Calculated properties

* amorphous HfO2 surface at a coverage of 6.7 OH per nm², surface Hf atom (bonded to 6 O, and to O of the adsorbate; 3.1 Å below the adsorbate-free surface's top heavy atom) beside intact adsorbed MoO2Cl2, adsorption density 0.84 nm⁻²: HSE06 ΔSCF on r2SCAN+rVV10 geometries (remark: its lab check passed, but had no case like this; one small patch, and a learned potential made the glass; its calibration, in a metal, may not carry over; less sure for a transition metal in a compound) EB(Hf 4f7/2) (adsorbate-free surface E_vac = 0, calibrated to one experimental line) 21.11 eV